Calculated properties

- α-Al2O3 (space group R-3c, #167), O vacancy, direction-averaged, at a neutral defect density of 1e20 cm^-3: HSE06 (partly with r2SCAN force constants) + T-matrix and Boltzmann transport (remark: the same calculation in r2SCAN missed its lab check; a lower structure may have been missed; this charge state may not be the stable one) LTC at 300 K with a 20 nm boundary MFP 11.8 W/mK, LTC at 300 K with a 100 nm boundary MFP 19.3 W/mK, LTC at 300 K with a 1000 nm boundary MFP 28.3 W/mK
- gaseous Ru(cod)(CO)3, name: tricarbonyl(1,5-cyclooctadiene)ruthenium: ωB97X-D3(BJ) shortest centre–ligand Ru–C bond distance 1.887 angstrom, longest center-to-ligand Ru–C distance 2.318 angstrom, min ∠C-Ru-C 91 degrees, maximum C-Ru-C angle 105 degrees, smallest C-Ru-cod angle 115 degrees, largest C-Ru-cod angle 130 degrees
- Si(100)-(2×1) slab, one OH plus one H per dimer, every OH on the same row side, etch step (*Si)2(*SiH)Si(OH) + HBr(g) → (*Si)2(*SiH)SiBr + H2O(g) (HBr replacing OH), surface unit cell of 1.18 nm²: RPBE//r2SCAN+rVV10 (remark: r2SCAN+rVV10 missed its lab check on barriers; a higher saddle may lie on the way; the saddle covers only a later part of the step) barrier height measured from the initial state of the reaction path 0.46 eV, transition-state energy vs. reactants at infinite separation 0.59 eV, overall barrier including desorption (largest rise from any state to a later one) 0.67 eV
- α-AlF3 (01-12) surface with one additional AlF3 unit on it, ligand transfer F* + SiCl4 → Cl* + SiFCl3, which hands Cl to the added Al atom (originally bonded to 5 F), surface unit cell of 1.92 nm²: RPBE//r2SCAN+rVV10 (remark: not checked against measurements) adsorption energy before reaction (negative if bound) 0.46 eV, energy change from the separated reactants to the products as adsorbed, desorption not included 0.35 eV, reaction energy with the surface in its lowest-energy configuration found, separated reactants to separated products -0.16 eV
- alpha-quartz SiO2 (space group P3221, #154), complex formed by phosphorus at the silicon position and arsenic at the silicon position, charge -1, spin 1/2, about C1 symmetry, nucleus: P with 4 O at 1.45 to 1.57 Å, part of the defect, 3.87 Å from the atom with the most spin: r2SCAN on HSE06 geometries (remark: this charge is never the stable one; the isotropic part lacks core polarization) ³¹P Fermi contact hyperfine constant 26.9 MHz, b(³¹P) (A∥ = a + 2b) 2.63 MHz
- dissociative ionization of gas-phase HfF2(OH)2 by electron impact to give HfF(OH)2⁺ + F + 2e⁻: ωB97M-V//ωB97X-D3(BJ) (remark: not checked against measurements) thermodynamic threshold (T = 0 K) 13.82 eV
- initially clean monoclinic ZrO2(-111) with 5.3 HBr per nm² adsorbed, removal of one surface atom as H2O(g), surface unit cell of 1.33 nm²: RPBE//r2SCAN+rVV10 (remark: not checked against measurements; a rebuilt layer, which a real surface needn't reach; an upper bound) E_removal (easiest site found, any ligands from the surface) 0.66 eV
- H interstitial close to the Si(110)/SiO2 interface, depth 0.0 Å in Si (interface 2), bonded to 1 O in charge state +1 and to 1 Si in charge state -1: HSE06 (remark: one site in one model; its depth differs with its charge; this method missed its lab check; includes rebonding) ΔQ between the relaxed geometries of charge states +1 and -1 5.9 amu^½ Å
- the reaction AlH(CH3)2I* → Al(CH3)2I* + H* on Al-terminated θ-CuAl2(001): RPBE//rev-vdW-DF2 activation barrier relative to the adsorbed reactant 0.50 eV
- reaction Ni(iPr-amd)2(g) + 2 SiH3CH3(g) → NiSi2(s) + 2 CH3CH(CH3)NCCH2(g) + 2 CH3CN(g) + 2 C2H2(g) + 9 H2(g), iPr-amd: N,N'-diisopropylacetamidinate: ωB97M(2) with measured sublimation enthalpies and rev-vdW-DF2's formation energy of the solid (remark: the same calculation in ωB97M-V missed its lab check) ΔH_rxn(298 K) 10.02 eV
- amorphous InGaZnO4 with 6.9 OH per nm², F atom (bonded to Mo; accepting an H bond from O; one of 4 alike) of intact adsorbed MoF6, coverage 0.86 per nm²: r2SCAN ΔSCF on r2SCAN+rVV10 geometries (remark: its lab check passed, but had no case like this; one small patch, and a learned potential made the glass; the surface is metastable, as it has a lower form; at best metastable, as a reacted form is lower; a bond of the surface opens) F 1s core ionization energy (relative to the vacuum level of the surface with no adsorbate, calibrated using one experimental peak) 689.51 eV
- wurtzite GaN doped with 25% Sc on the cation sites, (0001)-oriented film at +2% epitaxial strain, biaxial, one Ga36Sc12N48 special quasirandom structure, uniform switching through the hexagonal layered (h-BN-type) phase: r2SCAN+rVV10 spontaneous polarisation along c, taken as half the switched charge 111.6 μC/cm², mean distance moved by the anions relative to the cations 1.104 angstrom, effective charge per anion over the polarization reversal path -3.09 e
- Rb2SbBr6 (space group Fm-3m), r2SCAN structure: HSE06 (remark: without dispersion, so weakly bound layers or chains may lie too far apart) ρ₀ × λ, isotropic constant electron mean free path 64.8 ×10⁻¹⁶ Ω m²
- Ta(NMe2)5 adsorbed on a free sheet of graphene, non-dissociative adsorption, θ = 0.77 nm⁻²: rev-vdW-DF2//r2SCAN+rVV10 (remark: not checked against measurements) E_ads (negative for stable adsorption) -0.69 eV
- HF(ads) on Mo3Si(110) with Si termination: rev-vdW-DF2 (remark: this method missed its lab check on binding energies) ΔG_ads (harmonic approximation, 200 °C, 10 Pa) 0.70 eV, ΔG_ads (harmonic approximation, 300 °C, 10 Pa) 0.89 eV, ΔG_ads (harmonic approximation, 400 °C, 10 Pa) 1.08 eV
- amorphous In-Zn mixed oxide with a molar In-to-Zn ratio of 1:1, Zn atom (bonded to 4 O; 3.73 Å from the defect) at an O vacancy holding one H (charge +1; as H on metal; the missing O was bonded to 2 In and 1 Zn; nearest metals Zn at 1.9 Å, In at 1.9 Å, In at 2.1 Å, Zn at 3.4 Å and Zn at 3.5 Å): r²SCAN (remark: such values missed their lab check; a learned potential made the glass) ⁶⁷Zn quadrupolar coupling constant C_Q -18.1 MHz, EFG asymmetry parameter η 0.46
- amorphous In-Ga-Zn oxide (In:Ga:Zn = 2:1:1), Ga atom (neighbours O at 1.83, 1.86 and 1.95 Å; H at 1.57 Å; nearest metal In at 3.02 Å; 1.57 Å from the defect) at interstitial H (charge -1; as H on metal; nearest metals Ga at 1.6 Å, Zn at 2.4 Å, In at 2.7 Å, In at 3.3 Å and In at 3.3 Å): LAK on r2SCAN geometries (remark: such values missed their lab check; a learned potential made the glass; usually not the lowest form at this charge) ⁷¹Ga quadrupolar coupling constant C_Q -27.6 MHz, EFG asymmetry parameter η 0.75
- 3R-MoS2 (space group R3m, #160), chromium interstitial defect: DD-RSH-CAM (remark: a lower state may be missing; a less sure level; may be too deep; less sure for a partly filled d or f shell; this method missed its lab check) ε(+1/0) − Ev 1.25 eV, Ec − ε(+1/0) 0.13 eV
- third transition state in the aqueous cleavage of the Si-O bond of Si(OH)3-OSi(OH)3 (a cluster model of SiO2) by HF with acetic acid, 3 further explicit waters, etchant at 1 mol/L, its parts already together, associative path; at this point: Si-O breaks: ωB97M-V/SMD//B3LYP-D4 Wiberg index of the scissile Si–O bond to the leaving group 0.21, intrinsic atomic orbital (IAO) charge on the Si center 1.97 e, intrinsic atomic orbital (IAO) charge of the departing oxygen -0.87 e
- the reaction SiF2I2* → SiFI2* + F* on Si-terminated NbSi2(10-12): harmonic transition-state theory on RPBE//rev-vdW-DF2 (remark: a lower path, on which other bonds change too, may exist; DFT didn't follow the whole path) log10 of the reverse rate constant in s⁻¹ at 300 °C, per site at unit coverages 1.8, log10 of the reactive sticking coefficient at 300 °C -14.0
- Cu (space group Fm-3m), In on Cu's site at the extrinsic stacking fault on (111): r²SCAN Bader charge of In at the site nearest the fault plane 0.42 e, nearest-neighbor distance of In on the site nearest the fault plane 2.603 angstrom, indium Bader net charge away from the fault (bulk-like site) 0.42 e, nearest-neighbor distance of In far from the fault 2.603 angstrom, relaxation volume at a bulk-like site far from the fault plane 9.8 Å³
- the reaction Co(CH3CH(CH2)NC(CH3)NCH(CH3)CH3)* → Co* + CH3CH(CH2)NC(CH3)NCH(CH3)CH3* on Al/Co-terminated CoAl(110): RPBE//rev-vdW-DF2 (remark: this method puts whole depositions too far uphill; the program warned about an electronic state; may include the slab's own magnetism) surface reaction energy ΔE, each adsorbate in its own cell 0.29 eV
- wurtzite ZnO (space group P63mc), Mg on Zn's site, neutral, averaged over directions: PBEsol (partly with r2SCAN force constants) + T-matrix and Boltzmann transport (remark: the same calculation in r2SCAN missed its lab check) 300 K lattice thermal conductivity at a defect density of 1E17 cm-3 46.4 W/mK, κ_lat(300 K) at a defect concentration of 1×10¹⁸ cm⁻³ 46.3 W/mK, phonon thermal conductivity at 300 K and a defect density of 1 × 10¹⁹ cm⁻³ 45.9 W/mK, lattice thermal conductivity at 300 K for a defect concentration of 1 × 10²⁰ cm⁻³ 42.1 W/mK, κL at 300 K with 1 × 10²¹ defects/cm³ 27.1 W/mK
- aqueous reaction C6H15FSi4 (SMILES F[Si]12C[SiH]3C[SiH](C[SiH](C3)C1)C2) + H2O → C6H17FOSi4 (SMILES C[SiH]1C[SiH]2C[SiH](C1)C[Si](O)(F)C2), un-ionized molecules at 1 M in pure water, without explicit solvation: DLPNO-CCSD(T)/CBS//B3LYP-D4 plus ωB97M-V/SMD solvation (remark: checked against only a few measurements) ΔrG(25 °C) -57.5 kJ/mol